Computed values

AlNbO4 (Cmmm), neutral Al vacancy, under +2% of biaxial strain in the (001) plane ({001} on the underlying tetragonal axes), 24-atom cell
functional: GGA-PBE
mean radial displacement of the defect's first coordination shell (positive outward): 0.235 Å
largest displacement of a host atom: 0.350 Å

TaNbO5 (Pm), neutral O monovacancy (site 5 of 5), 28-atom supercell
functional: GGA-PBE
mean radial displacement of the defect's first coordination shell (positive outward): 0.313 Å
largest displacement of a host atom: 0.372 Å